At the r²SCAN+rVV10 level, tricarbonyl(2,3-dimethylbutadiene)ruthenium adsorbed on pristine W(110) (cell footprint 1.13 nm²) shows a molecular ΔE_ads (negative for binding) of -5.74 eV. According to rev-vdW-DF2//r²SCAN+rVV10, MoCl5 adsorbed on a full inhibitor layer of ethanethiol (bound by EtSH → C2H5S* + ½ H2; 5.9 per nm²), less one molecule per cell, on pristine Mo(110) (cell footprint 1.54 nm²) (remark: not checked against measurements; the inhibitors move aside, over an unknown barrier) has a molecular ΔE_ads (negative for binding) of -3.38 eV. At the r²SCAN+rVV10 level, HfCl4 adsorbed on a-Al₂O₃ with a surface OH coverage of 7.2 per nm² (cell footprint 1.11 nm²) (remark: not checked against measurements; includes a surface proton's move; one patch of a glass that a learned potential made; the slab has a lower form) shows a molecular ΔE_ads (negative for binding) of -2.61 eV. At the HSE06-D3(BJ)//r²SCAN+rVV10 level, bis(cyclopentadienyl)dimethylhafnium adsorbed on a full inhibitor layer of bis(dimethylamino)dimethylsilane (bound by SiMe2(NMe2)2 + H* → SiC4H12N* + C2H7N; 1.7 per nm²) on a-HfO₂ with a surface OH coverage of 6.7 per nm² (cell footprint 1.19 nm²) (remark: not checked against measurements; one patch of a glass that a learned potential made) shows a molecular ΔE_ads (negative for binding) of -0.74 eV.